Calculated properties

Task: estimate the r²SCAN result for Lu2Co3Ga9 (Cmcm).
Answer: nearest neighbours (Co–Ga) 2.45 Å and nearest neighbours (Lu–Ga) 2.91 Å

Task: estimate the r²SCAN result for Mg2Au2SbAs (Pm).
Answer: nearest neighbours (Au–As) 2.69 Å, nearest neighbours (Mg–Au) 2.69 Å and nearest neighbours (Au–Sb) 2.77 Å